First-principles data

Hf2ZrIr6Pt3 [No. 12], (001) in-plane biaxial strain of +0.75% by PET-OMat-S (machine-learned potential) (remark: without LO-TO splitting) -> top zone-centre optical mode 205 cm⁻¹
CuHg2GaTeS3 [No. 1] by PBEsol (remark: without LO-TO splitting) -> top zone-centre optical mode 326 cm⁻¹